[DFT-HSE06] Ba8As4OH2 (I4/mmm, tetragonal): computed band-gap energy = 1.2 eV
[DFT-r2SCAN] Ru2AsSe (Pmm2, orthorhombic): atomic volume = 17 Å³/atom
[DFT-PBEsol] ordered Sn0.75Si0.25C (P-43m, cubic), biaxially strained by +1.5% in the (001) plane, cell otherwise fixed (remark: without LO-TO splitting): ω_max(Γ) = 662 cm⁻¹
[vdW-DF-cx] SnMgS2 (P4mm, tetragonal), in the SnCdS2 lattice: computed band-gap energy = 0.0 eV